DFT results

amorphous HfO$_2$ surface at a coverage of 6.7 OH per nm², Cl atom (in Cl2HHfO; bonded to Hf; one of 2 alike) of the adsorbed product of the step O-HfCl3* + H2O → O-HfCl2(OH)* + HCl (earlier: HfCl4 binds at O-H and loses Cl as HCl), surface concentration Γ = 0.84 nm⁻² / HSE06 ΔSCF on r2SCAN+rVV10 geometries (remark: not checked against measurements; one small patch, and a learned potential made the glass; the product may have lower forms) / Cl 2p3/2 core-level shift with respect to Hf-bound Cl in gaseous HfCl$_4$: -2.80 eV
amorphous Al$_2$O$_3$ surface at a coverage of 7.2 F atoms per nm², Cl atom (bonded to Ti; Cl-Ti 2.25 Å) of intact adsorbed TiCl4, surface concentration Γ = 0.90 nm⁻² / HSE06 ΔSCF on r2SCAN+rVV10 geometries (remark: not checked against measurements; one small patch, and a learned potential made the glass; the surface is metastable, as it has a lower form; partly dissociated, with a bond stretched by over 18%; a bond of the surface opens) / Cl 2p3/2 core-level shift with respect to Ti-bound Cl in gaseous TiCl$_4$: -1.27 eV
bare Mo(110), Cl atom (bonded to 3 Mo of the surface; one of 4 alike) of reacted SnCl4 (split into Sn (on Mo) and 4 × Cl (on Mo)), coverage 0.89 per nm² / r2SCAN ΔSCF on r2SCAN+rVV10 geometries (remark: not checked against measurements; other products may be lower) / Cl 2p3/2 core-level shift (CLS) from Cl bound to Sn in gas-phase SnCl$_4$ after conversion to the vacuum scale by adding the adsorbate-free surface's work function: -2.31 eV / initial-state contribution to the Cl 2p3/2 core-level shift relative to Cl bonded to Sn in gas-phase SnCl$_4$, with the work function of the adsorbate-free surface added: 0.55 eV / electronic relaxation part of the work-function-corrected chlorine 2p3/2 XPS shift vs. Cl attached to Sn in SnCl$_4$ vapour (Φ of the adsorbate-free surface added): -2.86 eV
Ru(0001)-(2×2) with 0.25 ML of O in hcp sites, Cl atom (bonded to Mo, and to Ru of the surface; one of 2 alike) of intact adsorbed MoO2Cl2, surface concentration Γ = 0.99 nm⁻² / r2SCAN ΔSCF on r2SCAN+rVV10 geometries (remark: not checked against measurements; at best metastable, as a reacted form is lower) / Cl 2p3/2 core-level shift (CLS) from Cl bound to Mo in gas-phase MoO$_2$Cl$_2$ after conversion to the vacuum scale by adding the adsorbate-free surface's work function: -2.97 eV / initial-state contribution to the Cl 2p3/2 core-level shift relative to Cl bonded to Mo in gas-phase MoO$_2$Cl$_2$, with the work function of the adsorbate-free surface added: -0.33 eV / electronic relaxation part of the work-function-corrected chlorine 2p3/2 XPS shift vs. Cl attached to Mo in MoO$_2$Cl$_2$ vapour (Φ of the adsorbate-free surface added): -2.64 eV
Si(100)-(2×1), with one H on each dimer atom, Cl atom (in ClOS; bonded to S) of reacted SOCl2 (split into ClOS (on Si) and Cl (on Si)), coverage 0.85 per nm² / PBEsol ΔSCF on r2SCAN+rVV10 geometries (remark: not checked against measurements; other products may be lower; less sure, as electrons probably drifted into a level that the hole pulls down) / Cl 2p3/2 core-level shift with respect to S-bound Cl in gaseous SOCl$_2$: -2.03 eV
hydroxylated α-cristobalite SiO$_2$(101) (single silanols, 4.9 OH/nm²), Cl atom (in Cl3H2HfO3Zr; bonded to Zr; accepting an H bond from O; one of 3 alike) of the adsorbed product of the step Hf-O-H* + ZrCl4 → Hf-O-ZrCl3* + HCl (earlier: HfCl4 binds at O-H and loses Cl as HCl, then H2O replaces the grafted group's Cl with OH, releasing HCl (three times)), surface concentration Γ = 0.61 nm⁻² / PBEsol ΔSCF on r2SCAN+rVV10 geometries (remark: not checked against measurements; the product may have lower forms) / Cl 2p3/2 core-level shift with respect to Zr-bound Cl in gaseous ZrCl$_4$: -1.42 eV
bare RuAl(110), Cl atom (bonded to Si, and to Ru of the surface; one of 2 alike) of intact adsorbed SiMe2Cl2, coverage 1.00 per nm² / r2SCAN ΔSCF on r2SCAN+rVV10 geometries (remark: not checked against measurements; at best metastable, as a reacted form is lower) / core-level Cl 2p3/2 binding-energy shift (relative to Cl bonded to Si in gaseous SiMe2Cl2, after adding the adsorbate-free surface's work function): -0.62 eV / initial-state part of the Cl 2p3/2 shift (relative to Cl bonded to Si in gaseous SiMe2Cl2, after adding the adsorbate-free surface's work function): 1.76 eV / final-state (screening) part of the Cl 2p3/2 shift (relative to Cl bonded to Si in gaseous SiMe2Cl2, after adding the adsorbate-free surface's work function): -2.38 eV
pristine (010) facet of Pnma NiSi (smallest lattice constant b), Cl atom (bonded to Ti, and to Si of the surface; one of 2 alike) of intact adsorbed TiCl4, surface concentration Γ = 0.89 nm⁻² / r2SCAN ΔSCF on r2SCAN+rVV10 geometries (remark: not checked against measurements; the thin slab distorts; the surface is metastable, as it has a lower form; may be in another magnetic state; at best metastable, as a reacted form is lower) / Cl 2p3/2 core-level shift (CLS) from Cl bound to Ti in gas-phase TiCl$_4$ after conversion to the vacuum scale by adding the adsorbate-free surface's work function: -2.23 eV / initial-state contribution to the Cl 2p3/2 core-level shift relative to Cl bonded to Ti in gas-phase TiCl$_4$, with the work function of the adsorbate-free surface added: 0.37 eV / electronic relaxation part of the work-function-corrected chlorine 2p3/2 XPS shift vs. Cl attached to Ti in TiCl$_4$ vapour (Φ of the adsorbate-free surface added): -2.60 eV
amorphous InGaZnO$_4$ surface at a coverage of 6.9 OH per nm², Cl atom (bonded to Si; Cl-Si 2.15 Å) of intact adsorbed SiHCl3, surface concentration Γ = 0.86 nm⁻² / r2SCAN ΔSCF on r2SCAN+rVV10 geometries (remark: not checked against measurements; one small patch, and a learned potential made the glass; the surface is metastable, as it has a lower form; at best metastable, as a reacted form is lower; a bond of the surface opens) / Cl 2p3/2 core-level shift with respect to Si-bound Cl in gaseous SiHCl$_3$: -3.09 eV / initial-state contribution to the Cl 2p3/2 core-level shift relative to Cl bonded to Si in gas-phase SiHCl$_3$: -1.77 eV / Cl 2p3/2 final-state shift (screening part only) vs. Si-bonded Cl in SiHCl$_3$(g): -1.32 eV
AlN(0001), with NH2 on three in four of the top Al atoms and NH3 on the rest, Cl atom (bonded to Al; accepting an H bond from N) of intact adsorbed AlMe2Cl, coverage 1.00 per nm² / r2SCAN ΔSCF on r2SCAN+rVV10 geometries (remark: not checked against measurements; the slab has an unscreened polarization field) / core-level Cl 2p3/2 binding-energy shift (relative to Cl bonded to Al in gaseous AlMe2Cl): -2.90 eV / initial-state part of the Cl 2p3/2 shift (relative to Cl bonded to Al in gaseous AlMe2Cl): -1.75 eV / final-state (screening) part of the Cl 2p3/2 shift (relative to Cl bonded to Al in gaseous AlMe2Cl): -1.15 eV
Cu(111) (clean surface), Cl atom (in Cl2HSi; bonded to Si; one of 2 alike) of reacted SiHCl3 (split into Cl2HSi (on Cu) and Cl (on Cu)), surface concentration Γ = 1.14 nm⁻² / r2SCAN ΔSCF on r2SCAN+rVV10 geometries (remark: not checked against measurements; other products may be lower) / Cl 2p3/2 core-level shift (CLS) from Cl bound to Si in gas-phase SiHCl$_3$ after conversion to the vacuum scale by adding the adsorbate-free surface's work function: -2.77 eV / initial-state contribution to the Cl 2p3/2 core-level shift relative to Cl bonded to Si in gas-phase SiHCl$_3$, with the work function of the adsorbate-free surface added: -0.28 eV / electronic relaxation part of the work-function-corrected chlorine 2p3/2 XPS shift vs. Cl attached to Si in SiHCl$_3$ vapour (Φ of the adsorbate-free surface added): -2.49 eV
Ir(111) (clean surface), Cl atom (bonded to 3 Ir of the surface; one of 2 alike) of reacted Cl2 (split into 2 × Cl (on Ir)), surface concentration Γ = 0.98 nm⁻² / RPBE ΔSCF on r2SCAN+rVV10 geometries (remark: not checked against measurements; other products may be lower) / Cl 2p3/2 binding energy shift relative to Cl bonded to Cl in gas-phase Cl$_2$, after adding the work function of the adsorbate-free surface: -3.60 eV
β-Si$_3$N$_4$(0001) surface with 6.0 NH$_2$ and 6.0 NH groups per nm², Cl atom (in Cl3H3MoN2; bonded to Mo; one of 3 alike) of the adsorbed product of the step N-MoCl4* + N2H4 → N-MoCl3(NHNH2)* + HCl (earlier: MoCl5 binds at N-H and loses Cl as HCl), surface concentration Γ = 0.67 nm⁻² / HSE06 ΔSCF on r2SCAN+rVV10 geometries (remark: not checked against measurements; the product may have lower forms) / Cl 2p3/2 core-level shift with respect to H-bound Cl in gaseous HCl: -5.48 eV
Ge(100)-(2×1) with one OH and one H coadsorbed on each dimer in a non-alternating arrangement along the row, Cl atom (no bond to the surface; accepting 2 H bonds from O) of reacted SiMe3Cl (split into C3H9Si (on O) and Cl (with no bond to the surface)), surface concentration Γ = 0.78 nm⁻² / PBEsol ΔSCF on r2SCAN+rVV10 geometries (remark: not checked against measurements; other products may be lower) / Cl 2p3/2 binding energy shift relative to Cl bonded to Si in gas-phase trimethylchlorosilane: -2.96 eV
bare TiN(100), Cl atom (bonded to Ti of the surface) of adsorbed atomic Cl, coverage 0.86 per nm² / PBEsol ΔSCF on r2SCAN+rVV10 geometries (remark: not checked against measurements) / Cl 2p3/2 core-level shift (CLS) from Cl bound to H in gas-phase HCl after conversion to the vacuum scale by adding the adsorbate-free surface's work function: -6.42 eV
clean NiAl(110), Cl atom (in Cl4W; bonded to W, and to Al of the surface; one of 4 alike) of reacted WCl6 (split into Cl4W (on Al and Ni) and 2 × Cl (on Al and Ni)), surface concentration Γ = 1.08 nm⁻² / RPBE ΔSCF on r2SCAN+rVV10 geometries (remark: not checked against measurements; other products may be lower) / Cl 2p3/2 core-level shift (CLS) from Cl bound to W in gas-phase WCl$_6$ after conversion to the vacuum scale by adding the adsorbate-free surface's work function: -2.10 eV
clean InP(110), Cl atom (bonded to P of the surface) of reacted Cl2 (split into Cl (on In) and Cl (on P)), surface concentration Γ = 0.68 nm⁻² / HSE06 ΔSCF on r2SCAN+rVV10 geometries (remark: not checked against measurements; other products may be lower) / ΔBE(Cl 2p3/2) vs. Cl bonded to Cl in Cl$_2$(g): -3.62 eV